Calculated properties

Calculations on ScIn2AlN4 in I4/mmm with MACE-MPA-0 (machine-learned potential) yield a lowest optical phonon at the zone centre (negative if imaginary) of -250.3 cm⁻¹.
Calculations on NiCo2 in Fd-3m with MACE-MPA-0 (machine-learned potential) yield a lowest optical phonon at the zone centre (negative if imaginary) of -56.72 cm⁻¹.
Calculations on Zr4ZnCdC in P-1 with MACE-MPA-0 (machine-learned potential) yield a lowest optical phonon at the zone centre (negative if imaginary) of 45.24 cm⁻¹.
With HISS, we obtain for RhTi4Al5 in P4/mmm a lowest optical phonon at the zone centre (negative if imaginary) of 83.62 cm⁻¹.
With PET-OMat-S (machine-learned potential), we obtain for Ti3NbCN2 in Imm2 a lowest optical phonon at the zone centre (negative if imaginary) of 204.8 cm⁻¹.
Calculations on UNi5Al2 in I4/mmm with DFT (PBEsol) yield a lowest optical phonon at the zone centre (negative if imaginary) of 102.2 cm⁻¹.
With PET-OMat-S (machine-learned potential), we obtain for CrNiGe in P63/mmc (remark: not the ground state) a lowest optical phonon at the zone centre (negative if imaginary) of 55.33 cm⁻¹.
Calculations on Nd2MnO4 in I4/mmm with SevenNet-0 (machine-learned potential) yield a lowest optical phonon at the zone centre (negative if imaginary) of 90.63 cm⁻¹.
Calculations on Y3Co3Ge in Cmcm with DFT (PBEsol) yield a lowest optical phonon at the zone centre (negative if imaginary) of 49.59 cm⁻¹.
With MACE-MPA-0 (machine-learned potential), we obtain for Nb6MoCo in Pmmm a lowest optical phonon at the zone centre (negative if imaginary) of 120.6 cm⁻¹.
Calculations on Y2Zn2In in P4/mbm with DFT (PBEsol) yield a lowest optical phonon at the zone centre (negative if imaginary) of 65.65 cm⁻¹.
Calculations on BaSr4La in Amm2 with PET-OMat-S (machine-learned potential) yield a lowest optical phonon at the zone centre (negative if imaginary) of 36.48 cm⁻¹.